Simulation summary

N2H4 adsorbed on an amorphous HfO2 surface carrying 6.7 F per nm², 0.84 intact molecules per nm² by r2SCAN+rVV10 (remark: one small patch, and a learned potential made the glass; the surface is metastable, as it has a lower form; a bond of the surface opens) => deformation energy of the surface 0.69 eV, deformation energy of the adsorbate 0.21 eV, interaction energy of the deformed adsorbate and surface -2.78 eV, nonlocal dispersion term of the adsorption energy -0.24 eV, zero-point energy change on adsorption 0.14 eV, highest harmonic wavenumber of the adsorbate 3526 cm-1
GaMe3 adsorbed on fluorinated hexagonal La2O3(0001), with 15.0 F per nm², coverage 0.83 per nm², intact by r2SCAN+rVV10 (remark: one of several forms of this termination; the surface is metastable, as it has a lower form) => deformation energy of the surface 0.11 eV, deformation energy of the adsorbate 0.13 eV, interaction energy of the deformed adsorbate and surface -1.27 eV, nonlocal dispersion term of the adsorption energy -0.38 eV
C2H6 adsorbed on bare TiN(111), ending in Ti, coverage 1.08 per nm², intact by r2SCAN+rVV10 (remark: the slab's magnetism is unchecked; the slab's magnetism is probably much exaggerated; at best metastable, as a reacted form is lower in r2SCAN+rVV10) => deformation energy of the surface 0.03 eV, deformation energy of the adsorbate 0.03 eV, interaction energy of the deformed adsorbate and surface -0.33 eV, nonlocal dispersion term of the adsorption energy -0.20 eV
MeOH adsorbed on amorphous Ta2O5 with 4.7 OH per nm², coverage 0.79 per nm², intact by r2SCAN+rVV10 (remark: one small patch, and a learned potential made the glass; the surface is metastable, as it has a lower form) => deformation energy of the surface 0.22 eV, deformation energy of the adsorbate 0.03 eV, interaction energy of the deformed adsorbate and surface -1.29 eV, nonlocal dispersion term of the adsorption energy -0.22 eV, zero-point energy change on adsorption 0.08 eV, highest harmonic wavenumber of the adsorbate 3764 cm-1
CF4 adsorbed on a bare AlN(10-10) slab, 1.08 intact molecules per nm² by r2SCAN+rVV10 => deformation energy of the surface 0.02 eV, deformation energy of the adsorbate 0.06 eV, interaction energy of the deformed adsorbate and surface -0.46 eV, nonlocal dispersion term of the adsorption energy -0.19 eV, zero-point energy change on adsorption 0.01 eV, highest harmonic wavenumber of the adsorbate 1301 cm-1
O2 adsorbed on bare Re(0001), coverage 0.95 per nm², intact by r2SCAN+rVV10 (remark: at best metastable, as a reacted form is lower in r2SCAN+rVV10) => deformation energy of the surface 0.93 eV, deformation energy of the adsorbate 0.11 eV, interaction energy of the deformed adsorbate and surface -2.11 eV, nonlocal dispersion term of the adsorption energy -0.10 eV, zero-point energy change on adsorption 0.06 eV, highest harmonic wavenumber of the adsorbate 1330 cm-1
SF6 adsorbed on a free monolayer of h-BN, coverage 0.74 per nm², intact by r2SCAN+rVV10 => deformation energy of the surface 0.00 eV, deformation energy of the adsorbate 0.00 eV, interaction energy of the deformed adsorbate and surface -0.24 eV, nonlocal dispersion term of the adsorption energy -0.17 eV
ZnEt2 adsorbed on hydroxylated monoclinic ZrO2(001), with 7.5 bridging OH per nm², coverage 0.93 per nm², intact by r2SCAN+rVV10 => deformation energy of the surface 0.12 eV, deformation energy of the adsorbate 0.19 eV, interaction energy of the deformed adsorbate and surface -1.47 eV, nonlocal dispersion term of the adsorption energy -0.51 eV